DFT results

When a Zn atom (neighbours O at 1.92, 1.97, 1.97 and 2.22 Å; nearest metal Zn at 2.59 Å; 3.13 Å from the defect) at interstitial H (charge +1; as a hydroxyl; nearest metals Zn at 2.5 Å, Zn at 2.5 Å, In at 2.7 Å, In at 2.9 Å and Zn at 3.1 Å) in amorphous ternary oxide containing indium and zinc in a mole ratio of 1 to 2 is calculated with HSE06 ΔSCF on r2SCAN geometries (remark: not checked against measurements; a learned potential made the glass; includes a lasting rearrangement of the glass; without the cell's charged background, about 0.2 eV higher per unit of positive charge), the zinc 2p core-level binding energy minus its mean value in the film without defects is 0.56 eV.
When a Zn atom (neighbours O at 2.01, 2.01, 2.03 and 2.05 Å; H at 1.78 Å; nearest metal Zn at 2.72 Å; 1.78 Å from the defect) at interstitial H (charge -1; as H on metal; nearest metals Zn at 1.8 Å, In at 1.9 Å, Zn at 2.0 Å, Zn at 3.0 Å and In at 3.1 Å) in amorphous ternary oxide containing indium and zinc in a mole ratio of 1 to 1 is calculated with r2SCAN ΔSCF (remark: not checked against measurements; a learned potential made the glass; it may ionize in a larger cell; usually not the lowest form at this charge; without the cell's charged background, about 0.2 eV higher per unit of positive charge), the zinc 2p core-level binding energy minus its mean value in the film without defects is -0.42 eV.
When a Zn atom (neighbours O at 1.97, 2.00 and 2.01 Å; H at 1.72 Å; nearest metal Zn at 2.77 Å; 1.72 Å from the defect) at interstitial H (charge -1; as H on metal; nearest metals Zn at 1.7 Å, Zn at 1.8 Å, Ga at 3.0 Å, Ga at 3.0 Å and Zn at 3.2 Å) in non-crystalline InGaZnO₄ is calculated with HSE06 ΔSCF on r2SCAN geometries (remark: not checked against measurements; a learned potential made the glass; usually not the lowest form at this charge; without the cell's charged background, about 0.2 eV higher per unit of positive charge), the zinc 2p core-level binding energy minus its mean value in the film without defects is -0.04 eV.
When a Zn atom (neighbours O at 1.94, 1.98 and 2.05 Å; H at 1.73 Å; nearest metal Zn at 3.07 Å; 1.73 Å from the defect) at an O vacancy holding two H (charge +2; as one H on metal and a hydroxyl; the missing O was bonded to 4 In and 1 Zn; nearest metals Zn at 2.0 Å, In at 2.3 Å, In at 2.6 Å, In at 2.7 Å and In at 2.8 Å) in amorphous ternary oxide containing indium and zinc in a mole ratio of 5 to 1 is calculated with HSE06 ΔSCF on r2SCAN geometries (remark: not checked against measurements; a learned potential made the glass; without the cell's charged background, about 0.2 eV higher per unit of positive charge), the zinc 2p core-level binding energy minus its mean value in the film without defects is 0.44 eV.
We ran r2SCAN ΔSCF on the nearest metal to an H on metal at an O vacancy holding two H (charge 0) in amorphous phase of In-Ga-Zn-O with 1:1:4 cation stoichiometry (remark: not checked against measurements; a learned potential made the glass; some sites include a lasting rearrangement of the glass) and found that its Zn 2p binding energy minus its mean value in the defect-free film (averaged over 5 Zn sites) is 0.20 eV, its lowest Zn 2p binding energy shift among 5 Zn sites with respect to the Zn average in the defect-free film is -0.18 eV, its Zn 2p BE shift vs. the defect-free film's Zn mean (highest of 5 sites occupied by Zn) is 0.48 eV and its site-to-site variation (1σ) in the Zn 2p core-level shift across the 5 sites where the atom in question is Zn is 0.28 eV.
We ran r2SCAN ΔSCF on a Zn atom (neighbours O at 1.87, 1.87 and 1.89 Å; nearest metal Zn at 3.10 Å; 2.71 Å from the defect) at an O vacancy (charge +2; the missing O was bonded to 1 In and 3 Zn; nearest metals Zn at 2.0 Å, Zn at 2.3 Å, In at 2.6 Å, Zn at 2.7 Å and Zn at 3.3 Å) in amorphous In-Zn oxide (In:Zn = 1:3) (remark: not checked against measurements; a learned potential made the glass; without the cell's charged background, about 0.2 eV higher per unit of positive charge) and found that its zinc 2p core-level binding energy minus its mean value in the film without defects is 0.28 eV.
When a defect pair of Cu on the Zn site and the H interstitial in B4 ZnO (charge 0, atom: Zn with 4 O at 1.96 to 1.99 Å and 1 Cu at 2.67 Å, 2.7 Å from the defect) is calculated with HSE06 ΔSCF on r2SCAN geometries (remark: such values missed their lab check, which had only other elements), the Zn 2p core-level shift relative to the perfect crystal is -0.04 eV.
When a metal with a share of the trapped electrons at an O vacancy holding one H (charge -1; with two electrons trapped on metals) in amorphous phase of In-Ga-Zn-O with 1:1:2 cation stoichiometry is calculated with r2SCAN ΔSCF (remark: not checked against measurements; a learned potential made the glass; without the cell's charged background, about 0.2 eV higher per unit of positive charge; most sites may ionize in a larger cell; some sites include a lasting rearrangement of the glass; most sites are probably less stable than at charge +1), the Zn 2p binding energy minus its mean value in the defect-free film (averaged over 6 Zn sites) is -0.09 eV, the lowest Zn 2p binding energy shift among 6 Zn sites with respect to the Zn average in the defect-free film is -0.37 eV and the Zn 2p BE shift vs. the defect-free film's Zn mean (highest of 6 sites occupied by Zn) is 0.12 eV.
We ran LAK ΔSCF on r2SCAN geometries on a Zn atom (with a share of the trapped electrons; neighbours O at 2.02, 2.07 and 2.08 Å; nearest metal Zn at 2.51 Å; 1.6 Å from the defect) at an O vacancy (charge 0; the missing O was bonded to 2 In and 2 Zn; nearest metals Zn at 1.6 Å, Zn at 1.7 Å, In at 1.9 Å, In at 2.6 Å and Ga at 3.4 Å) in amorphous phase of In-Ga-Zn-O with 2:1:2 cation stoichiometry (remark: not checked against measurements; a learned potential made the glass) and found that its zinc 2p core-level binding energy minus its mean value in the film without defects is 0.20 eV.
We ran LAK ΔSCF on r2SCAN geometries on a Zn atom (neighbours O at 1.94, 1.98 and 2.01 Å; H at 1.70 Å; nearest metal Ga at 2.81 Å; 1.7 Å from the defect) at an O vacancy holding two H (charge 0; as two H on metals; the missing O was bonded to 2 Ga and 1 Zn; nearest metals Ga at 1.8 Å, Zn at 1.9 Å, Ga at 2.2 Å, Zn at 3.2 Å and Ga at 3.2 Å) in amorphous ternary oxide containing gallium and zinc in a mole ratio of 1 to 1 (remark: not checked against measurements; a learned potential made the glass) and found that its zinc 2p core-level binding energy minus its mean value in the film without defects is 0.01 eV.
When a Zn atom (neighbours O at 1.92, 1.95 and 1.98 Å; H at 1.74 Å; nearest metal In at 3.21 Å; 1.74 Å from the defect) at an O vacancy holding two H (charge 0; as two H on metals; the missing O was bonded to 3 In and 1 Zn; nearest metals In at 2.0 Å, In at 2.5 Å, Zn at 2.5 Å, In at 2.7 Å and In at 2.8 Å) in amorphous phase of In-Ga-Zn-O with 5:1:3 cation stoichiometry is calculated with LAK ΔSCF on r2SCAN geometries (remark: not checked against measurements; a learned potential made the glass; includes a lasting rearrangement of the glass), the zinc 2p core-level binding energy minus its mean value in the film without defects is -0.09 eV.
When a Zn atom (neighbours O at 1.85, 1.94 and 2.09 Å; H at 1.83 Å; nearest metal Zn at 2.69 Å; 1.83 Å from the defect) at an O vacancy holding two H (charge +2; as one H on metal and a hydroxyl; the missing O was bonded to 1 Ga and 3 Zn; nearest metals Ga at 1.9 Å, Zn at 1.9 Å, Zn at 2.1 Å, Zn at 2.8 Å and Zn at 3.3 Å) in amorphous ternary oxide containing gallium and zinc in a mole ratio of 1 to 2 is calculated with HSE06 ΔSCF on r2SCAN geometries (remark: not checked against measurements; a learned potential made the glass; without the cell's charged background, about 0.2 eV higher per unit of positive charge), the zinc 2p core-level binding energy minus its mean value in the film without defects is 0.51 eV.
We ran HSE06 ΔSCF on r2SCAN geometries on a Zn atom (neighbours O at 1.93, 1.94 and 2.05 Å; H at 1.66 Å; nearest metal Zn at 2.92 Å; 1.66 Å from the defect) at interstitial H (charge -1; as H on metal; nearest metals Zn at 1.7 Å, In at 2.0 Å, In at 2.6 Å, Zn at 3.0 Å and Ga at 3.1 Å) in amorphous phase of In-Ga-Zn-O with 5:1:6 cation stoichiometry (remark: not checked against measurements; a learned potential made the glass; usually not the lowest form at this charge; without the cell's charged background, about 0.2 eV higher per unit of positive charge) and found that its zinc 2p core-level binding energy minus its mean value in the film without defects is 0.21 eV.